Simulation summary

monoclinic thorium hafnium nitride (ThHf₅N₆) (space group C2/m), slab: large by DFT-r2SCAN → meta-GGA (r2SCAN) adsorption energy for *H -0.92 eV
purple gold (AuAl₂), (110) surface, slab: large by DFT-r2SCAN → meta-GGA (r2SCAN) adsorption energy for *H -0.597 eV
orthorhombic Ta₃GeN (space group Cmcm), (130) surface by DFT-r2SCAN → meta-GGA (r2SCAN) adsorption energy for *H -0.65 eV, meta-GGA (r2SCAN) adsorption energy for *N -1.71 eV, difference in adsorption energies (H minus N) at the r²SCAN level 1.06 eV
hexagonal dysprosium copper silicide (DyCuSi) (space group P6₃/mmc) by DFT-r2SCAN → meta-GGA (r2SCAN) adsorption energy for *H -1.14 eV, ΔE_ads(CO) at the r²SCAN level -1.41 eV, ΔE(H*) − ΔE(CO*) computed with r2SCAN 0.27 eV
monoclinic palladium silver germanide (Pd₆Ag₃Ge) (space group P2₁/m) by DFT-r2SCAN → meta-GGA (r2SCAN) adsorption energy for *H -0.58 eV, meta-GGA (r2SCAN) adsorption energy for *S -1.337 eV, difference in adsorption energies (H minus S) at the r²SCAN level 0.76 eV
ScAgIn (space group P-62m) by DFT-r2SCAN → meta-GGA (r2SCAN) adsorption energy for *H -0.76 eV
Rh2Cu3 (space group R-3m), (0001) surface by DFT-r2SCAN → meta-GGA (r2SCAN) adsorption energy for *H -0.47 eV, meta-GGA (r2SCAN) adsorption energy for *S -1.731 eV, difference in adsorption energies (H minus S) at the r²SCAN level 1.26 eV
hexagonal zirconium zinc nitride (Zr₂ZnN) (space group P6₃/mmc), slab: large by DFT-r2SCAN (remark: −1.57 eV on another face) → meta-GGA (r2SCAN) adsorption energy for *H -1.054 eV
orthorhombic Ti₃CO₂ (space group Fddd) by DFT-r2SCAN → meta-GGA (r2SCAN) adsorption energy for *H -0.37 eV
hexagonal Zr-Sn compound Zr₅Sn₄ (space group P6₃/mcm), (101̄0) surface by DFT-r2SCAN → meta-GGA (r2SCAN) adsorption energy for *H -1.38 eV
trigonal palladium bismuth selenide (Pd₂Bi₃Se) (space group P3̄m1), (0001) surface by DFT-r2SCAN → meta-GGA (r2SCAN) adsorption energy for *H 0.41 eV, meta-GGA (r2SCAN) adsorption energy for *O 1.29 eV, difference in adsorption energies (H minus O) at the r²SCAN level -0.88 eV
hexagonal Mn₅Si₃ (space group P6₃/mcm), (0001) surface by DFT-r2SCAN → meta-GGA (r2SCAN) adsorption energy for *H -0.72 eV, meta-GGA (r2SCAN) adsorption energy for *S -1.80 eV, difference in adsorption energies (H minus S) at the r²SCAN level 1.08 eV
Pd5Si (space group C2/m) by DFT-r2SCAN → meta-GGA (r2SCAN) adsorption energy for *H -0.57 eV
PrFe2GeC (space group Cmcm), (112) surface by DFT-r2SCAN → meta-GGA (r2SCAN) adsorption energy for *H -1.026 eV, ΔE_ads(CO) at the r²SCAN level -2.41 eV, ΔE(H*) − ΔE(CO*) computed with r2SCAN 1.38 eV
MgTi3N4 (space group Cmmm) by DFT-r2SCAN → meta-GGA (r2SCAN) adsorption energy for *H 0.24 eV
rhombohedral lithium molybdenum nitride (LiMoN₂) (space group R3m), (011̄5) surface by DFT-r2SCAN → meta-GGA (r2SCAN) adsorption energy for *H -0.46 eV, ΔE_ads(OH) at the r²SCAN level -1.078 eV, ΔE(H*) − ΔE(OH*) computed with r2SCAN 0.62 eV